First-principles data

We ran rVV10 on TaMnCu6 (P4/mmm) (on the lattice of TaMnNi6) and found that its net magnetization is 0.44 μB per atom. We ran r2SCAN on FeCo2Ni (P2/m) and found that its net magnetization is 1.74 μB per atom. We ran HSE06 on Ba2CoOsO6 (I4/mmm) (remark: not the ground state) and found that its net magnetization is 0.61 μB per atom. We ran PBEsol on SrCrMoO6 (Cm) and found that its net magnetization is 0.22 μB per atom. When VCo3 (I4/mmm) (on the lattice of VPd3) is calculated with PBEsol (remark: doubtful), the net magnetization is 0.69 μB per atom. When Ru3CoCu6Al2 (Cm) is calculated with HSE06, the net magnetization is 0.34 μB per atom. We ran rMS-RPBEl on Co2PdPt4 (I4mm) and found that its net magnetization is 0.74 μB per atom. We ran PBEsol+SOC on Ni4P2O9 (Pnma) and found that its net magnetization is 0.51 μB per atom. When AgCuFe2O4 (P-6m2) is calculated with r2SCAN, the net magnetization is 1.25 μB per atom. We ran HSE06 on Mg4Co (Ibam) and found that its net magnetization is 0.28 μB per atom. We ran r2SCAN+SOC on Mg4CoCu3 (P4/mmm) and found that its net magnetization is 0.15 μB per atom. We ran r2SCAN on Fe5BSi2 (I4/mcm) and found that its net magnetization is 1.30 μB per atom. We ran TASK on Mn2AlB2 MAB phase (Cmmm) and found that its net magnetization is 0.96 μB per atom. When CoPt5Zn4 (P4/mmm) (+0.5% biaxial strain in the (001) plane) is calculated with HSE06, the net magnetization is 0.28 μB per atom. When Ni7Zn3 (C2/m) (spins ferromagnetic) is calculated with optB86b-vdW, the net magnetization is 0.16 μB per atom. We ran B3PW91 on La2FeCoO6 (R-3) (-0.75% uniaxial strain along [0001]) and found that its net magnetization is 0.50 μB per atom. When Co4Pd5Ni (P2/m) is calculated with BEEF-vdW, the net magnetization is 0.98 μB per atom. When MnFe11Co4Pd2Ni2 (I4mm) is calculated with PBEsol, the net magnetization is 1.96 μB per atom. We ran HSE06 on K2FeRuO6 (R3m) and found that its net magnetization is 0.20 μB per atom. When Fe3Pt2Ni5 (P4/mmm) is calculated with WC, the net magnetization is 1.17 μB per atom. We ran LDA on CrPd (P4/mmm) and found that its net magnetization is 0.00 μB per atom. When ZrOsCoGa (F-43m) (on the lattice of ZrFeCoGa) is calculated with SCAN, the net magnetization is 0.00 μB per atom. When CsDyS2 (R-3m) is calculated with HSE06, the net magnetization is 1.25 μB per atom. When NiPtBi2O8 (P2/m) is calculated with PBEsol, the net magnetization is 0.11 μB per atom. We ran PBEsol on MnFeCo3Ni2Pd (C2/c) and found that its net magnetization is 1.48 μB per atom. We ran r2SCAN on W2Ru7Co (P3m1) and found that its net magnetization is 0.12 μB per atom. When PdCrSe4 (P2/m) (spins alternating (001) planes) is calculated with rev-vdW-DF2, the net magnetization is 0.00 μB per atom. We ran HSE06 on Li3UO4 (I4/mmm) and found that its net magnetization is 0.12 μB per atom. When NbCo4Mo (C2/m) is calculated with r2SCAN, the net magnetization is 0.86 μB per atom. When Fe7Al (I4/mmm) is calculated with r2SCAN, the net magnetization is 2.21 μB per atom. We ran EV93 on Y2Mn3FeSi4 (P-4m2) (+1.5% shear strain between [001] and [110]) and found that its net magnetization is 0.64 μB per atom. When Ca2Ti2As2OCl2 (I4/mmm) (-1.5% biaxial strain in the (001) plane) is calculated with PBEsol, the net magnetization is 0.00 μB per atom.